Calculated properties

Crystal & System & Functional & Remark & Binding energy (positive if bound) relative to interstitial H 7.3 Å into the bixbyite In2O3 (Fermi level at the VBM of bixbyite In2O3) [eV] & Binding energy (positive if bound) relative to interstitial H 7.3 Å into the bixbyite In2O3 (Fermi level at mid-gap of bixbyite In2O3) [eV] & Binding energy (positive if bound) relative to interstitial H 7.3 Å into the bixbyite In2O3 (Fermi level at the CBM of bixbyite In2O3) [eV] \\
\hline
In-site Al complexed with added H near the boundary between amorphous Al$_{2}$O$_{3}$ and the (001) face of bixbyite In$_{2}$O$_{3}$ & 1.1 Å deep in bixbyite-phase In$_{2}$O$_{3}$, relative to interface 1 & r2SCAN meta-GGA & one site in one model; not checked against measurements & 0.76 & 0.96 & 0.96 \\